DFT results

Calculations on Bi4PbGe5O18 (space group No. 6) with r2SCANh yield a net magnetic moment of 0.00 μB/atom.

Calculations on the (01-12) facet of Ba23ZnSb8B8O24 (space group No. 156) with r2SCAN yield a surface energy of 0.63 J/m2.

With HSE06, we obtain for Ba6Ga2TeO12 (space group C2/m) a calculated band gap of 4.06 eV.

Calculations on PbNb2O6 (space group C2/c) with HSE06 yield a calculated band gap of 3.94 eV.

Calculations on Pd4Ta3 (space group No. 123) with r2SCAN yield a bulk modulus of 220 GPa.

With r2SCAN+rVV10, we obtain for As4TeSe5 (space group No. 8) a net magnetic moment of 0.00 μB/atom.

Calculations on the (10-10) surface of Nb2GaC MAX phase (space group P63/mmc) with r2SCAN (remark: on (10−10), O next to Nb, H to Ga and Nb) yield a barrier to splitting adsorbed H2O in r2SCAN of 0.48 eV, an energy of H2O's fragments side by side in r2SCAN of -1.65 eV and a transition-state energy for splitting H2O in r2SCAN of -0.31 eV.

Calculations on BiLi2SbO6 (space group No. 5) with HSE06 yield a formation energy of -1.43 eV/atom.

Calculations on the (11-2) facet of SnGe9 (space group No. 13) with r2SCAN+rVV10 yield a surface energy of 1.21 J/m2.

Calculations on InGaAs2 (space group F-43m) with r2SCAN+rVV10 yield a formation energy of -0.36 eV/atom.

Calculations on Al4Ni5Mn7 (space group No. 215) with r2SCAN yield a largest atomic moment of 3.62 μB, a magnetisation of 0.36 T, a size of the spin polarisation at Fermi level of 0.00 % and a lead of parallel spins over the best other order of -70 meV per magnetic atom.

With r2SCAN, we obtain for Gd7Ba2Sb5Te4 (space group No. 139) a formation energy of -1.51 eV/atom.